Compound & Case & Method & Center-to-ligand Te-N separation [Å] & Angle between two Te–N bonds [°] \\
\hline
gaseous Te(NEtMe)2 & name: bis(ethylmethylamido)tellurium & ωB97X-D3(BJ) & 1.988 & 109 \\